At the LDA on r2SCAN+rVV10 geometries level, a free-standing ZrO2 slab (parent phase: tetragonal P42/nmc, orientation: (101), cation layers: 5) (indexed on a 3.6 × 3.6 × 5.2 Å cell, with 3 NH3 taken up on each face per 45 Å² cell) (remark: not checked against measurements; it may have no barrier to the lower form; only metastable) shows a specific surface energy (mean of both faces, relative to the crystal and free NH3 at 0 K) of 0.15 J/m^2, an energy with respect to the bulk monoclinic (P21/c) phase and isolated NH3 at 0 K of 98.5 meV per cation and an average adsorption energy E_ads per NH3 molecule, referenced to the clean slab (negative if favourable) of -1.189 eV.

At the one-shot HSE06 on r2SCAN+rVV10 orbitals and geometries level, a free-standing HfO2 slab (parent phase: tetragonal P42/nmc, orientation: (101), cation layers: 3) (indexed on a 3.6 × 3.6 × 5.2 Å cell, with 4 H2O taken up on each face per 45 Å² cell) (remark: the same calculation in r2SCAN+rVV10 missed its lab check; it may have no barrier to the lower form; only metastable) shows a specific surface energy (mean of both faces, relative to the crystal and free H2O at 0 K) of -0.18 J/m^2 and an average adsorption energy E_ads per H2O molecule, referenced to the clean slab (negative if favourable) of -0.961 eV.